rhombohedral zinc zirconate (ZnZrO3) (R-3c) was studied in r2SCAN+rVV10, where its K_0 equals 198 GPa.
Within r2SCAN+U, columbite-type NiV2O6 (Pbcn) is found to have a K_0 of 169 GPa.